[r2SCAN+rVV10//rev-vdW-DF2] C6H6* → CHCHCHCHCHCH* on the (100) facet of Rh (remark: the same calculation in rev-vdW-DF2 missed its lab check): transition-state energy relative to the adsorbed reactant = 1.61 eV, saddle-point energy with respect to the gaseous reactant = -1.75 eV